Computed values

compound; symmetry; functional; result
KPr(SO4)2; P-1; r2SCAN shifted to the HSE06 gap; "real part of the refractive index at 589 nm with the electric field 24° off the b axis 1.66; n (λ = 589 nm, E at 46° to a) 1.69; n (λ = 589 nm, E at 45° to a) 1.69"
ScMgZn17; R3m; r2SCAN meta-GGA; interband ε_2 averaged over 800–2500 nm 75